First-principles data

r2SCAN run on interstitial Ge in p-OSG (SiCOH), CH3/Si = 2/3, charge: 0, configurational average over supercells (remark: not checked against measurements; the glass is a bond-switching model) finished: migration barrier over 10 Å from the lowest-energy site = 2.85 eV
harmonic transition-state theory on r2SCAN+rVV10//rev-vdW-DF2 run on the reaction MoCl4* → MoCl3* + Cl* on Si-terminated Mo3Si(110) precovered with 3.7 N(CH3)2 per nm², 1.35 nm² cell (remark: the same calculation in rev-vdW-DF2 missed its lab check on clean surfaces' barriers; the layer rearranges into a higher form than its reference, and a lower one may exist; the search may have missed a lower arrangement of the layer; may be too fast, as any rise to the separated fragments isn't counted) finished: log10(k_f/s⁻¹) at 200 °C = 5.8, log10(k_f/s⁻¹) at 300 °C = 7.1, log10(k_f/s⁻¹) at 400 °C = 8.0, log10 of the reactive sticking probability at 300 °C, assuming no blocking by the layer = 0.0
r2SCAN run on nonpolar orthorhombic Pbcn polymorph of Hf₀.₅Zr₀.₅O₂ at cation fractions of 3.12% Mg and 3.12% W, 0 GPa, Hf₁₅Zr₁₅MgWO₆₄ quasirandom supercell, single configuration (remark: not checked against measurements) finished: smallest pseudocubic lattice constant = 4.931 angstrom, length of the middle pseudocubic axis = 5.221 angstrom, maximum pseudocubic lattice parameter = 5.728 angstrom
r2SCAN+rVV10 on r2SCAN geometries run on extra Rh atom in organosilicate glass (SiCOH) whose bridges are one-quarter CH₂, cell average, taking the minimum-energy configuration from each cell (remark: not checked against measurements; the glass is a bond-switching model) finished: trap level E_t − E_v (+/0) = 2.01 eV, acceptor ionization energy (0/-) = 3.37 eV
r2SCAN run on amorphous Ga-Zn oxide (Ga:Zn = 1:1), O atom (bonded to 3 Zn; 3.81 Å from the defect) at an O vacancy holding two H (charge +2; as one H on metal and a hydroxyl; the missing O was bonded to 2 Ga and 1 Zn; nearest metals Ga at 1.8 Å, Zn at 2.2 Å, Ga at 2.9 Å, Zn at 3.1 Å and Ga at 3.2 Å) (remark: not checked against measurements; a learned potential made the glass; without the cell's charged background, about 0.2 eV higher per unit of positive charge; with the core hole its sign may differ) finished: initial-state O 1s core-level binding energy shift relative to the O average in the defect-free film = -0.75 eV, initial-state contribution to the O 1s binding energy shift, referenced to the same atom with no defect present = 0.09 eV
r2SCAN run on β-Si₃N₄(0001) (clean, reconstructed surface), one impact of a neutral 25 eV C atom, perpendicular impact, aimed 1.78 Å laterally from a N atom lying 0.8 Å beneath the top and 0.46 Å from a Si atom 1.9 Å beneath the top, 0 K slab (remark: not checked against measurements; one trajectory, not a mean) finished: ΔE_final of the relaxed C-holding slab and everything that left it, at rest, relative to the untouched slab plus free C = -5.96 eV
r2SCAN+rVV10 run on otherwise bare AlAs(110) surface, reaction SiH3* → SiH2* + H* (decomposition of an adsorbed fragment; the group's H moves to a surface Al atom that is two bonds from its site, and its Si atom bonds to a surface As atom that is three or more bonds from its site) at two bonded surface atoms (Al-SiH3 and As-H), 1.36 nm² supercell finished: ZPE correction to E_a = -0.05 eV, zero-point correction to the reaction energy = -0.01 eV
r2SCAN+rVV10 run on Ni(111) with an adatom, reaction Ni(PF3)2* + PF3(g) → Ni(PF3)3* at the added Ni atom (originally bonded to 3 Ni), 1.30 nm² cell (remark: not checked against measurements; a state may be metastable) finished: reaction energy of the ligand's uptake = -1.62 eV
r2SCAN run on amorphous In₂O₃ (a-In₂O₃), In atom (bonded to 5 O and 1 H; to 6 O without the defect; 2.08 Å from the defect) at interstitial H (charge -1; as H on metal; nearest metals In at 1.9 Å, In at 2.1 Å, In at 2.9 Å, In at 3.3 Å and In at 3.4 Å) (remark: not checked against measurements; a learned potential made the glass; usually not the lowest form at this charge; without the cell's charged background, about 0.2 eV higher per unit of positive charge; with the core hole its sign may differ) finished: initial-state In 1s core-level binding energy shift relative to the In average in the defect-free film = -0.01 eV, initial-state contribution to the In 1s binding energy shift, referenced to the same atom with no defect present = -0.13 eV
ωB97X-D3(BJ) run on reactant-side complex (gas-phase ligand exchange, AlH(CH₃)₂ + TiCl₄ → AlH(CH₃)Cl + Ti(CH₃)Cl₃), spin singlet finished: aluminum–carbon distance for the bond that the reaction cleaves = 1.94 angstrom, MBO(Al–C) for the bond broken during the reaction = 1.11, titanium–chlorine distance for the bond that the reaction cleaves = 2.37 angstrom, MBO(Ti–Cl) for the bond broken during the reaction = 0.71, Al–Cl distance (bond formed in the reaction) = 2.29 angstrom, MBO of the Al–Cl bond that forms in the reaction = 0.57
rev-vdW-DF2 run on clean (100) facet of MgO, ordered monolayer of C6H6O (R-OH → RO* + H*, R = phenyl, H* on a surface anion) (remark: this kind of calculation missed its lab check; at one density or more, protons moved, so the layer isn't quite the equation's product) finished: optimal packing density among 3.25, 3.79 and 4.55 (lowest energy per molecule) = 3.25 molecules/nm²
PBEsol run on α-cristobalite SiO2(101) with 4.9 single silanols per nm², band of the O-H stretch of OH bonded to Hf and Si (one mode per cell) at the reacting site after the step O-Hf(OMe)3* → O-HfH(OMe)2* + H2C=O (earlier: Hf(OMe)4 monomer binds at O-H and loses OMe as MeOH), 1.6 nm² cell (remark: not checked against measurements; another conformer than in r2SCAN+rVV10; the product may have lower forms; rough, from few k-points) finished: total in-plane IR intensity per cell (both components added) = 180 km/mol
harmonic transition-state theory on r2SCAN+rVV10//rev-vdW-DF2 run on Al(CH₃CH(CH₂)CH₃)3Cl* → Al(CH₃CH(CH₂)CH₃)3* + Cl* on the Al-terminated NiAl(100) surface (remark: the same calculation in rev-vdW-DF2 missed its lab check on barriers; no saddle was found on the path) finished: log10(k_f/s⁻¹) at 200 °C = 7.5, log10(k_f/s⁻¹) at 300 °C = 8.8, log10(k_f/s⁻¹) at 400 °C = 9.7, log10(k_rev/s⁻¹) at 300 °C, per site at unit coverages = 5.9
one-shot HSE06 on r2SCAN+rVV10 orbitals and geometries run on unsupported (110) slab of rutile GeO₂ (space group P42/mnm) containing 6 cation layers, 2×1 surface cell, unpassivated, 2 N substituting O plus 1 O vacancy per 36 Å² cell, dopants in the outermost cation layer (remark: the same calculation in r2SCAN+rVV10 missed its lab check) finished: energy change on dopant segregation from the middle of the slab (negative if energetically preferred) = -0.837 eV per N
r2SCAN run on Ti₂CN [I4₁/amd], gold diffusing by the vacancy mechanism, alloy with ordered site occupancy, diffusing atom at a Ti lattice site, forming a pair with a missing Ti atom finished: q_Bader(Au) at the transition state = -0.49 e, local magnetic moment on Au in the transition state = 0 μ_B, V_rel (saddle point) = 9.9 Å^3, minimum Au-C distance at the transition state = 2.13 angstrom, minimum Au-N distance at the transition state = 2.52 angstrom, minimum Au-Ti distance at the transition state = 2.59 angstrom
HISS run on V_Ga near the Al₂SiO₅/(0001)-oriented GaN interface, 6.1-Å depth in GaN relative to interface 1, (0001) (Ga-polar) GaN face adjoining Al₂SiO₅, bonded to 4 N atoms (remark: one site in one model; a metastable level in HSE06; the defect moves or rebonds away from this site; not converged with the cell's size; the same calculation in HSE06 missed its lab check) finished: E_t − E_v (+3/0), GaN = 1.45 eV
rev-vdW-DF2 on r2SCAN+rVV10 geometries run on non-crystalline SnO₂, one Ar atom, bottleneck geometry for a single cell: centre to nearest atom of the empty glass 1.53 Å, shortest guest–glass separation Ar···O 2.51 Å (remark: not checked against measurements; a learned potential made the glass; bonds of the glass change; what the saddle joins is unconfirmed; a lower path may be missing; the top is approximate, as no saddle converged) finished: gas permeation barrier, taken as the maximum insertion energy along the easiest path through the glass with respect to the free gas = 5.30 eV, activation energy for diffusion, from the most stable site to the top of the easiest path through the glass = 3.00 eV
r2SCAN+rVV10 run on one Pb atom on free-standing monolayer GaS with one S vacancy in the upper face, where it lands from above (remark: this method missed its lab check) finished: z − z_mid, with z_mid the mid-plane of the sheet = 3.38 angstrom
r2SCAN on r2SCAN+rVV10 geometries run on adsorbate-free cubic-phase TaN(100) with structural distortion, C atom (bonded to 3 H and C; one of 3 alike) of intact adsorbed GaEt3, adsorbate coverage of 0.65 per nm² (remark: the thin slab distorts; the surface is metastable, as it has a lower form) finished: C Bader charge (ground state) = -0.04 e, atoms-in-molecules (AIM) charge on C with the core vacancy present and its charge counted = -1.10 e, adsorbate Bader electron gain in the core-hole state (overstates charge transfer) = 0.37, spread of the C 1s initial-state shifts across like atoms (highest minus lowest) = 0.48 eV
r2SCAN on r2SCAN+rVV10 geometries run on non-crystalline TiO₂, reaction Ti-O + CH3OH → Ti-OCH3 + H-O of one molecule with one Ti-O bond, attack on Ti bonded to 6 O, cleaving one typical 1.96 Å bond to O that links 3 Ti, at 99° and 102° to that bond (remark: not checked against measurements; a learned potential made the glass; other bonds change too; the search is unsure in glasses with a metal) finished: E(pre-reaction complex) − E(empty glass) − E(free molecule) = 0.58 eV
PBEsol run on wurtzite AlN with O on 6.25% of the anion sites and compensating vacancies on 2.08% of the cation sites, (0001) film at -3% biaxial strain, Al47N45O3 cell, uniform polarization reversal through the layered hexagonal structure (remark: the same calculation in r2SCAN+rVV10 missed its lab check; real films switch at far lower fields) finished: intrinsic E_c from the steepest slope of the path (forward) = 48.4 MV/cm, intrinsic E_c from the steepest slope of the path (backward) = 48.4 MV/cm
HSE06+D3(BJ) run on S vacancy near the interface of an amorphous Al₂O₃ layer on a MoS₂ monolayer, 1.5 Å inside the 1L-MoS₂ from interface 1, site with 3 bonds to Mo (remark: one site in one model; shallow levels aren't counted; a broken-symmetry spin state) finished: stable defect charge at E_F = E_V of 1L-MoS₂ = 1 e, q_stable (E_F = E_CBM of monolayer MoS₂) = -2 e
r2SCAN run on amorphous indium gallium zinc oxide with an atomic ratio of In:Ga:Zn = 4:2:3, Ga atom (bonded to 4 O; 2.71 Å from the defect) at an O vacancy with one H 3.7 Å away (charge -1; as H on metal; the missing O was bonded to 1 In, 1 Ga and 2 Zn; the metals nearest to the vacant site are Zn at 1.6 Å, In at 2.0 Å, In at 2.2 Å, Zn at 2.3 Å and Ga at 3.0 Å) (remark: not checked against measurements; a learned potential made the glass; it may ionize in a larger cell; metals trap two of the electrons, and in HSE06 such forms are almost never as stable as charge +1; without the cell's charged background, about 0.2 eV higher per unit of positive charge; with the core hole its sign may differ) finished: initial-state Ga 1s core-level binding energy shift relative to the Ga average in the defect-free film = 0.12 eV, initial-state contribution to the Ga 1s binding energy shift, referenced to the same atom with no defect present = -0.14 eV
ωB97X-D3(BJ) run on the gas-phase ligand exchange Mo(CH3)Cl4 + Al(CH3)3 → Mo(CH3)2Cl3 + Al(CH3)2Cl finished: new Mo–C bond length in the first product = 2.09 angstrom, MBO(Mo–C) for the new bond in the first product = 1.11, Hirshfeld partial charge on the Mo atom of the first product = 0.66 e, length of the newly formed Al–Cl bond in the second product = 2.11 angstrom, Mayer bond order of the new Al-Cl bond in the second product = 1.14, net charge on Al in the second product from Hirshfeld population analysis = 0.58 e